DFT results

HfO$_2$ (polar orthorhombic Pca2₁) doped with Gd on 6.25% of the cation sublattice and charge-balanced by vacancies on 1.56% of O sites, ε = +1% (biaxial), (111) film, Hf$_{30}$Gd$_2$O$_{63}$ SQS supercell, uniform P reversal, spacer and polar layers trading places; r2SCAN (remark: not checked against measurements); energy of the reversed state relative to the start, with the dopants left in place 14.6 meV per formula unit; spontaneous polarization (half the charge switched along c) 43.7 μC/cm²
Sc- and W-codoped o-HfO$_2$ (Pca2₁), Sc at 12.5% and W at 6.25% of the cation sublattice, zero stress, single Hf$_{26}$Sc$_4$W$_2$O$_{64}$ SQS cell, homogeneous polarization switching with polar and spacer layers interchanged; PBEsol (remark: not checked against measurements); energy of the reversed state relative to the start, with the dopants left in place -0.1 meV per formula unit; spontaneous polarization (half the charge switched along c) 50.3 μC/cm²
Zn/Mo co-substituted wurtzite GaN with cation-site fractions of 37.5% Zn and 12.5% Mo, unstressed, one Ga$_{24}$Zn$_{18}$Mo$_6$N$_{48}$ SQS, uniform polarity inversion across the flat-layer hexagonal state; LDA (remark: not checked against measurements; a structure has almost no gap, so the k-mesh may be too coarse; an electronic state is unsure); energy of the reversed state relative to the start, with the dopants left in place 10.5 meV per formula unit
Ba- and Nb-codoped o-HfO$_2$ (Pca2₁), Ba at 3.12% and Nb at 6.25% of the cation sublattice, zero stress, single Hf$_{29}$Nb$_2$BaO$_{64}$ SQS cell, homogeneous polarization switching with polar and spacer layers interchanged; PBEsol (remark: not checked against measurements); energy of the reversed state relative to the start, with the dopants left in place -1.0 meV per formula unit; spontaneous polarization (half the charge switched along c) 54.2 μC/cm²
Sr- and Ta-codoped o-Hf$_{0.5}$Zr$_{0.5}$O$_2$ (Pca2₁), Sr at 6.25% and Ta at 12.5% of the cation sublattice, zero stress, single Hf$_{13}$Zr$_{13}$Ta$_4$Sr$_2$O$_{64}$ SQS cell, homogeneous polarization switching with polar and spacer layers interchanged; r2SCAN (remark: not checked against measurements); energy of the reversed state relative to the start, with the dopants left in place 5.9 meV per formula unit; spontaneous polarization (half the charge switched along c) 47.8 μC/cm²
polar orthorhombic (Pca21) ZrO2 with Er on 6.25% of the cation sites and compensating vacancies on 1.56% of the O sites, (001) film at +2% biaxial strain, one quasi-random Zr30Er2O63 cell, uniform polarization reversal through the tetragonal structure; r2SCAN (remark: not checked against measurements; the tetragonal structure is no minimum here, so the path may pass by others); energy of the reversed state relative to the start, with the dopants left in place 10.8 meV per formula unit; spontaneous polarization (half the charge switched along c) 38.6 μC/cm²
Hf$_{0.5}$Zr$_{0.5}$O$_2$ (polar orthorhombic Pca2₁) doped with Lu on 6.25% of the cation sublattice and charge-balanced by vacancies on 1.56% of O sites, film orientation (001), biaxial strain +2%, one Hf$_{15}$Zr$_{15}$Lu$_2$O$_{63}$ SQS, switching path: uniform, via tetragonal; r²SCAN+rVV10 (remark: not checked against measurements; the tetragonal structure is no minimum here, so the path may pass by others); energy of the reversed state relative to the start, with the dopants left in place 9.8 meV per formula unit; spontaneous polarization (half the charge switched along c) 42.6 μC/cm²
Sr- and Mo-codoped o-HfO$_2$ (Pca2₁), Sr at 3.12% and Mo at 3.12% of the cation sublattice, zero stress, single Hf$_{30}$SrMoO$_{64}$ SQS cell, homogeneous polarization switching with polar and spacer layers interchanged; r²SCAN+rVV10 (remark: not checked against measurements); energy of the reversed state relative to the start, with the dopants left in place 1.5 meV per formula unit; spontaneous polarization (half the charge switched along c) 53.1 μC/cm²
polar orthorhombic (Pca21) HfO2 with Y on 12.5% of the cation sites and W on 6.25% of the cation sites, stress-free, one quasi-random Hf26Y4W2O64 cell, uniform polarization reversal through the tetragonal structure; LDA (remark: not checked against measurements); energy of the reversed state relative to the start, with the dopants left in place -1.1 meV per formula unit; spontaneous polarization (half the charge switched along c) 53.1 μC/cm²
Mg- and Ta-codoped o-HfO$_2$ (Pca2₁), Mg at 6.25% and Ta at 12.5% of the cation sublattice, zero stress, single Hf$_{26}$Ta$_4$Mg$_2$O$_{64}$ SQS cell, homogeneous polarization switching with polar and spacer layers interchanged; LDA (remark: not checked against measurements); energy of the reversed state relative to the start, with the dopants left in place 1.4 meV per formula unit; spontaneous polarization (half the charge switched along c) 56.1 μC/cm²
HfO$_2$ (polar orthorhombic Pca2₁) doped with Y on 6.25% of the cation sublattice and charge-balanced by vacancies on 1.56% of O sites, ε = +1% (biaxial), (111) film, Hf$_{30}$Y$_2$O$_{63}$ SQS supercell, uniform P reversal, spacer and polar layers trading places; r²SCAN+rVV10 (remark: not checked against measurements); energy of the reversed state relative to the start, with the dopants left in place 14.0 meV per formula unit; spontaneous polarization (half the charge switched along c) 46.1 μC/cm²; spontaneous polarization (normal to the film) 26.5 μC/cm²